First-principles data

Q: What does r2SCAN+U give for monoclinic CuFeAlO4 [No. 4]?
A: The G is 53.7 GPa, the tensile modulus is 148 GPa, the Poisson's coefficient ν is 0.38, the D_calc is 5.03 g/cc, the bulk modulus B is 196 GPa and the A^U is 6.5.

Q: What does r2SCAN give for monoclinic Ca3RuGa3 [No. 12]?
A: The G is 25.6 GPa, the tensile modulus is 65.1 GPa, the Poisson's coefficient ν is 0.27, the D_calc is 4.34 g/cc, the bulk modulus B is 47.5 GPa and the A^U is 0.47.

Q: What does r2SCAN+rVV10 give for BaTe2F10 [C2/c]?
A: The G is 16.2 GPa, the tensile modulus is 42.0 GPa, the Poisson's coefficient ν is 0.30, the D_calc is 5.05 g/cc, the bulk modulus B is 34.1 GPa and the A^U is 1.2.

Q: What does r2SCAN+rVV10 give for orthorhombic Al2Se2S [No. 44]?
A: The G is 23.4 GPa, the tensile modulus is 57.9 GPa, the Poisson's coefficient ν is 0.24, the D_calc is 3.40 g/cc, the bulk modulus B is 35.5 GPa and the A^U is 1.5.